According to PET-OMAD-S (machine-learned potential), Sr4In2Au6SnGe7 (space group I-42m) has a speed of sound (shear waves, polycrystal) of 1.645 km/s and a ΘD (elastic) of 196.4 K.
According to SG4, B2 MoW (space group Pm-3m) has a speed of sound (shear waves, polycrystal) of 3.115 km/s and a ΘD (elastic) of 414.7 K.